{"formula": "a-InGaZnO (In:Ga:Zn = 1:1:4) with one O atom replaced by F", "xc": "HISS", "remark": "a learned potential made the glass; not checked against measurements; the sites that gave a value needn't be typical", "standard deviation over sites of the Fermi level, counted upwards from the conduction band minimum, at which the ion takes two electrons and parts into a neutral O vacancy and a distant ion (charge +1) [eV]": 0.21}
{"formula": "a-InGaZnO (In:Ga:Zn = 10:1:1) with one O atom replaced by F", "xc": "r²SCAN", "remark": "a learned potential made the glass; not checked against measurements; the sites that gave a value needn't be typical; some of the neutral vacancies are shallow in r2SCAN, and may ionise in a larger cell", "standard deviation over sites of the Fermi level, counted upwards from the conduction band minimum, at which the ion takes two electrons and parts into a neutral O vacancy and a distant ion (charge +1) [eV]": 0.24}
{"formula": "amorphous indium gallium oxide (1:5 In:Ga) with one O replaced by F", "xc": "HSE", "remark": "a learned potential made the glass; not checked against measurements", "standard deviation over sites of the Fermi level, counted upwards from the conduction band minimum, at which the ion takes two electrons and parts into a neutral O vacancy and a distant ion (charge +1) [eV]": 0.22}
{"formula": "fluorine substituting for oxygen in amorphous InGaZnO₄ generated with a cooling rate of 270 K/ps", "xc": "HSE", "remark": "a learned potential made the glass; not checked against measurements; the sites that gave a value needn't be typical", "standard deviation over sites of the Fermi level, counted upwards from the conduction band minimum, at which the ion takes two electrons and parts into a neutral O vacancy and a distant ion (charge +1) [eV]": 0.21}